DFT results

indium gallium zinc oxide (space group R3m, No. 160), Er dopant on a Zn site, single-mode RTA at T = 300 K, ordered approximant, net defect charge +1 e, 1×10²⁶ defects/m³, e-ph scattering omitted
functional: HSE06 (partly with r²SCAN force constants) + T-matrix and Boltzmann transport
remark: the same calculation in r2SCAN missed its lab check on dopants that give free carriers; the defect's scattering is probably a little low; the real, disordered material conducts heat much less well
frequency below which phonons contribute 50% of κL: 1.3 THz
phonon MFP Λ at κ_cum/κL = 50%: 190 nm

a-In–Ga–Zn–O with cation ratio In:Ga:Zn = 2:1:1, In atom (bonded to 6 O at 2.13 to 2.47 Å), defect-free quenched configuration #7
functional: LAK on r²SCAN geometries
remark: such values missed their lab check, which had only other elements; a learned potential made the glass
¹¹⁵In C_Q: -175 MHz

reaction CH2C* → CH2* + C* on Ni/Si-terminated NiSi(010) (axes b < a < c)
functional: rev-vdW-DF2
C–C separation in the transition state of the bond undergoing scission: 2.31 Å
transition-state imaginary-mode wavenumber with immobile slab atoms, sign dropped: 301 cm^-1
q_Bader(ads) at the TS: -2.35 e
zero-point energy correction to the forward activation energy: -0.09 eV

periodic stack of TiO2 and SnO2 (001) layers sharing one rutile lattice, 7 and 1 cation planes in turn, stress-free, space group Pmna, the ideal rutile cell's axes a ≤ b, single domain at 0 K and fixed strain
functional: DFT (LDA)
remark: the same calculation in r2SCAN+rVV10 missed its lab check; undoped rutile TiO2 comes out much too soft
lowest eigenvalue of ε(0): 194
intermediate principal static dielectric constant: 197
largest principal static dielectric constant: 248

methylated amorphous SiO2 (a model of SiOCH), with 2.8 Si-CH3 and 1.4 OH per nm², carrying the product of O-H* + Ru(PhEt)(Et-chd) → O-Ru(PhEt)(Et-chd·H)*, reaction Ru(PhEt)(Et-chd·H)* + H2 → RuH(PhEt)* + Et-chd·H2, 1.45 nm² cell, gas at 10 Pa
functional: transition-state theory on r²SCAN+rVV10
remark: not checked against measurements; a higher saddle may lie on the way; a lower path may exist; an unconfirmed saddle; its electronic state is in doubt; one patch of a glass that a learned potential made; the slab may have a lower form; with estimated vibrations
log₁₀ of the Arrhenius prefactor for the surface reaction starting from the adsorbed state, in s⁻¹, at 250 °C: 9.7
log10(k/s⁻¹) from the adsorbed state at 250 °C: -2.7

amorphous Ga-Zn-O with Ga:Zn = 5:1, H on metal at interstitial H (charge -1)
functional: HSE06 on r²SCAN geometries
remark: such values missed their lab check, which had only other elements; a learned potential made the glass; some sites include a lasting rearrangement of the glass; most sites probably have a lower form
avg. absolute ²H QCC (C_Q, 8 sites): 0.074 MHz
smallest absolute ²H quadrupole coupling constant C_Q among 8 sites: 0.040 MHz
maximum magnitude of the ²H quadrupolar coupling constant C_Q over 8 sites: 0.118 MHz
1σ variation over 8 sites in the unsigned ²H NMR quadrupolar coupling C_Q: 0.023 MHz

interstitial-type H defect near the interface of an orthorhombic Hf0.5Zr0.5O2(100) layer on non-crystalline SiO2, 4.0 Å into the orthorhombic Hf0.5Zr0.5O2 from interface 2, bonded to 1 O at charge +1, bonded to 2 Hf + 1 Zr at charge -1
functional: hybrid DFT (HSE06)
remark: one site in one model; a metastable level; the H stays a proton, with its electrons on the stack's own atoms; this method missed its lab check
vertical level above valence band of orthorhombic Hf0.5Zr0.5O2 (charge 0 to +1): 3.82 eV
E_relax after vertical transition (0 → +1): 1.14 eV
offset ΔQ of the potential energy minima in the configuration coordinate diagram, +1/0: 2.7 amu^½ Å

first transition state in the aqueous cleavage of the Si-Si bond of SiH2(OH)-SiF3 (a cluster model of silicon) by OH⁻, 3 further explicit waters, etchant at 1 mol/L, associative path; at this point: Si-O forms and 2 H transfers
functional: ωB97M-V/SMD//B3LYP-D4
Wiberg bond index of the Si–Si bond to the leaving group: 0.81
central Si atomic charge (IAO): 0.90 e
q_IAO(leaving Si): 1.54 e
Wiberg index for the partially formed Si-O bond: 0.23

Si(100)-(2×1), with one H on each dimer atom, F atom (in F4S, which has no bond to the surface; bonded to S; F-S 1.68 Å; one of 2 alike) of reacted SF6 (split into F4S (with no bond to the surface) and 2 × F (on Si)), coverage 0.85 per nm²
functional: HSE06 ΔSCF on r²SCAN+rVV10 geometries
remark: its lab check passed, but had no case like this; other products may be lower; less sure, as electrons probably drifted into a level that the hole pulls down
F 1s core-level binding energy (CLBE, from the surface's pre-adsorption vacuum level, aligned to one measured peak): 690.46 eV

Ca5Cu2Cd (space group I4/mcm, No. 140), relaxed using the r2SCAN functional
functional: r²SCAN + Boltzmann transport with a constant mean free path
remark: this method missed its lab check; the bands' parts of the mean Hall coefficient nearly cancel, so unequal scattering could change even its sign
apparent carrier conc. n_Hall at 295 K (from magnitude of avg. RH): 18.5 ×10²² cm⁻³
μH(295 K) per nm of mean free path: 0.161 cm2/V·s

MoF6 on the Si-terminated tetragonal MoSi2(112) surface at an initial Mo coverage of 19.4 atoms/nm², 1.24 nm² surface supercell
functional: rev-vdW-DF2
remark: this method missed its lab check on clean surfaces; the surface itself rearranges; the layer rearranges into a lower form than its reference; an adsorbed state may be short-lived; a ligand has nearly left the adsorbed molecule; it binds differently on the clean surface
shift in adsorption energy vs. the clean surface (positive if weaker): -2.89 eV

gaseous IrF2Cl, name: chlorodifluoroiridium
functional: CCSD(T)//ωB97X-D3(BJ)
remark: not checked against measurements; a ground state's spin is unsure
adiabatic ionization energy (AIE): 10.45 eV
adiabatic electron affinity (EA_a): 3.16 eV
E(neutral) − E(anion) at the anion's equilibrium geometry: 3.39 eV

GeH2–GeH2 bond cleavage in gas-phase Ge2H4, parent molecule: digermene
functional: ωB97M-V//ωB97X-D3(BJ)
remark: not checked against measurements; unsure, as CCSD(T) disagrees
BDE at 0 K: 1.53 eV

indium-doped zinc blende Al0.83Sc0.17N, 16.7 at.% on the cation sublattice, cell and ions relaxed to zero stress, single Al32Sc8In8N48 SQS cell
functional: r²SCAN+rVV10
effective number of nearest neighbors of Al: 4.0
average bond distance of Al to its bonded neighbors: 1.910 Å
effective number of nearest neighbors of Sc: 4.0
average bond distance of Sc to its bonded neighbors: 2.068 Å
effective number of nearest neighbors of In: 4.0
average bond distance of In to its bonded neighbors: 2.129 Å

gaseous TiCl2(NMe2)2
functional: PBE0-D3(BJ)
dipole moment μ: 4.34 D
highest occupied molecular orbital (HOMO) energy: -6.96 eV
calculated HOMO–LUMO gap: 5.06 eV
zero-point vibrational energy (ZPVE): 437.5 kJ/mol
S⦵(298 K): 497 J/(mol K)
calculated harmonic wavenumber of the strongest IR absorption band: 2998 cm^-1

a-Si3N4 slab terminated by NH2 (4.3 nm⁻²) and NH (4.3 nm⁻²), reaction N-H* + MoO2Cl2 → N-MoO2Cl* + HCl at a full inhibitor layer of CF3C2H4SH (bound by CF3C2H4SH + NH2* → C3H4SF3* + NH3; 3.4 per nm²), 1.16 nm² surface unit cell
functional: rev-vdW-DF2//r²SCAN+rVV10
remark: not checked against measurements; its edge-sharing tetrahedra may be unusually reactive; one patch of a glass that a learned potential made; the separated products may be too high; the slab has a lower form
reaction energy between isolated reactants and isolated products: 1.03 eV

+2 charge state of the peroxide created when holes self-trap in amorphous 4:1:1 In-Ga-Zn oxide, localized within a few Å of an O site at the valence band maximum, originally coordinated by two Zn (1.91, 1.91 Å) and one In (2.12 Å)
functional: DFT (r2SCAN)
remark: a learned potential made the glass; not checked against measurements, and a related check on crystals missed; a single hole may be bound too weakly; one site in one model
(+/2+) level's depth below the conduction band minimum: 1.09 eV
(+/2+) level relative to the valence band maximum: 0.02 eV

two-atom system of uncharged S and Bi in free space, ΔE = E_pair − ΣE_atom, lowest electronic state identified
functional: scalar-relativistic r²SCAN
remark: not checked against measurements; lacks spin-orbit coupling, which matters here
pair interaction energy at an interatomic distance of 1 Å: 165.0 eV
pair interaction energy at an interatomic distance of 1.1 Å: 109.6 eV
pair interaction energy at an interatomic distance of 1.2 Å: 73.40 eV
pair interaction energy at an interatomic distance of 1.3 Å: 48.82 eV
pair interaction energy at an interatomic distance of 1.4 Å: 31.75 eV
pair interaction energy at an interatomic distance of 1.5 Å: 19.84 eV

an adlayer of atomic Br on Si/Ti-terminated C54-TiSi2(131) (axes a < b < c), 1.11 nm² cell
functional: optB88-vdW//rev-vdW-DF2
remark: not checked against measurements
E_form per adsorbate (mean, 0.9 nm⁻², Br2(g) reference): -2.60 eV
E_form per adsorbate (mean, 1.8 nm⁻², Br2(g) reference): -2.57 eV
E_form per adsorbate (mean, 2.7 nm⁻², Br2(g) reference): -2.56 eV
E_form per adsorbate (mean, 4.5 nm⁻², Br2(g) reference): -2.33 eV
E_form per adsorbate (mean, 5.4 nm⁻², Br2(g) reference): -2.27 eV
E_form per adsorbate (mean, 7.2 nm⁻², Br2(g) reference): -1.96 eV

bare (100) face of TiN, (2,4-dimethylpentadienyl)(ethylcyclopentadienyl)ruthenium adsorbed on a full inhibitor layer of butanal (bound by butanal → C4H7O* + ½ H2; 5.6 per nm²), less one molecule per cell,, 1.78 nm² surface unit cell
functional: optB88-vdW//r²SCAN+rVV10
remark: not checked against measurements
molecular ΔE_ads (negative for binding): -0.94 eV

reaction Ru(Cp)* + O* → Ru* + cyclo[CH(O)CHCHCHCH]* on Ru(0001)
functional: harmonic transition-state theory on RPBE//rev-vdW-DF2
remark: the saddle is only one stage's, and another may be higher; DFT didn't follow the whole path
log10(kf/s⁻¹) at 200 °C, per site at unit coverages: -21.2
log10(kf/s⁻¹) at 300 °C, per site at unit coverages: -15.6
log10(kf/s⁻¹) at 400 °C, per site at unit coverages: -11.6
log10 of the backward rate constant in site⁻¹ s⁻¹ at 300 °C and unit coverages: 2.9

pristine Mo(110), F atom (bonded to Hf) of intact adsorbed HfF4, surface concentration Γ = 0.89 nm⁻²
functional: PBEsol ΔSCF on r²SCAN+rVV10 geometries
remark: not checked against measurements
F 1s binding energy shift relative to F bonded to Hf in gas-phase HfF4 (work function of the adsorbate-free surface added): -3.24 eV

Ru atom inserted into amorphous Ti35Al15N50, relaxed from the largest voids, site-averaged
functional: DFT (r2SCAN)
remark: not checked against measurements; a learned potential made the glass
dissolution energy relative to bulk Ru: 1.33 eV

ferroelectric LiNbO3 (space group R3c), interstitial Mg, with the pure elements as reservoirs
functional: r²SCAN with HSE06 band edges
remark: a lower state may be missing; the guest may have taken a host atom's site; not checked against measurements
defect formation energy E^f for a mid-gap Fermi level: -4.41 eV
thermodynamically stable charge state at EF = E_VBM + Eg/2: 2 e

O vacancy in the vicinity of the a-In3GaZn2O8/a-HfO2 interface, 0.5 Å into the amorphous In3GaZn2O8 from interface 1, total charge +1, reaction: H in the O vacancy → the vacancy + H on a nearby anion
functional: DFT (r2SCAN)
remark: one path at one site in one model; the products have a lower arrangement; not checked against measurements
reverse barrier: 1.26 eV
reaction energy: 0.14 eV

amorphous In-Ga-O with In:Ga = 1:2, Ga atom (bonded to 5 O; 3.52 Å from the defect) at interstitial H (charge +1; as a hydroxyl; nearest metals Ga at 2.5 Å, Ga at 2.5 Å, Ga at 2.7 Å, Ga at 3.3 Å and Ga at 3.5 Å)
functional: LAK on r²SCAN geometries
remark: such values missed their lab check; a learned potential made the glass; the sign means little, as η is near 1
⁷¹Ga quadrupole coupling constant (C_Q): 23.0 MHz

W(110) with adsorbed WBr5
functional: rev-vdW-DF2
remark: this method missed its lab check; some starts fell apart, so it may be short-lived
adsorption energy (negative values indicate binding): -6.15 eV
formation energy relative to W(s), HBr(g) and H2(g): -7.07 eV

tellurium-doped Hf0.5Zr0.5O2 in the polar Pca2_1 phase, Te on 3.12% of cation sites, stress-free, one Zr16Hf15TeO64 SQS, most favourable unconstrained ferroelectric reversal path identified in a cell of 32 f.u.
functional: DFT (r2SCAN)
remark: not checked against measurements
ferroelectric switching energy barrier: 62.4 meV per formula unit

gaseous Ge(OMe)4, name: tetramethoxygermane
functional: ωB97M-V without VV10//ωB97X-D3(BJ)
molecular dipole moment: 0.02 D

4H-SiC (space group P63mc), O on C's site next to interstitial F, 4H polytype, charge 0, spin 1/2, on the quasi-cubic site of C, about Cs symmetry, nucleus: Si with 3 C at 1.84 to 1.85 Å and 1 F at 1.98 Å, with the most spin
functional: hybrid DFT (HSE06)
spin-up minus spin-down electron count in the atom's Voronoi cell: 0.312 electrons
s-orbital spin population in the atom's PAW sphere: 0.011 electrons
PAW-sphere p spin population of the atom: 0.132 electrons
d-orbital spin population in the atom's PAW sphere: 0.011 electrons

Si segregated at the Σ9 (114)[1-10] symmetric tilt grain boundary in fcc Ir, 1 solute atom per 1.25 nm²
functional: RPBE
remark: only its sign in r2SCAN was checked against measurements; the parted cell's thin grains changed as it relaxed
Rice-Wang strengthening energy per solute atom (positive = strengthening, negative = embrittling), solute left at its as-cleaved site: -0.27 eV

BN (space group F-43m), interstitial H, charge -1
functional: HSE06 (partly with r²SCAN force constants) + T-matrix
remark: not checked against measurements; the defect's scattering is probably a little low; a weak resonance can come from the cell's size
ν_res for phonon scattering: 10 THz